Computed values

formula; case; method; remark; electron binding energy of occupied level 2, numbered downward from the highest with degenerate levels taken together [eV]; electron binding energy of occupied level 3, numbered downward from the highest with degenerate levels taken together [eV]; electron binding energy of occupied level 4, numbered downward from the highest with degenerate levels taken together [eV]; electron binding energy of occupied level 5, numbered downward from the highest with degenerate levels taken together [eV]; electron binding energy of occupied level 6, numbered downward from the highest with degenerate levels taken together [eV]; electron binding energy of occupied level 7, numbered downward from the highest with degenerate levels taken together [eV]
gaseous GaCl3(C2H4); name: trichloro(ethylene)gallium; G0W0@ωB97X-D3(BJ)//ωB97X-D3(BJ); not checked against measurements; 11.5; 11.8; 13.2; 14.6; 16.1; 16.2
gaseous InMe2(OMe); name: methoxodimethylindium; G0W0@ωB97X-D3(BJ)//ωB97X-D3(BJ); not checked against measurements; 10.0; 12.1; 13.9; 14.0; 14.2; 14.6
gaseous TeCl(SH); name: chloro(sulfanyl)tellurium; G0W0@ωB97X-D3(BJ)//ωB97X-D3(BJ); not checked against measurements; 10.4; 11.2; 12.2; 12.6; 13.3; 14.8